Simulation summary

Ru substituting for Ni at the Σ7 (321)[-111] symmetric tilt grain boundary in CsCl-type NiAl (substituting for Ni 3.5 Å from the boundary plane, one solute atom per 0.92 nm²) was studied in r2SCAN (remark: not checked against measurements), where its segregation energy E_seg (zero: solute substituting in bulk NiAl, negative: bound) equals -0.03 eV.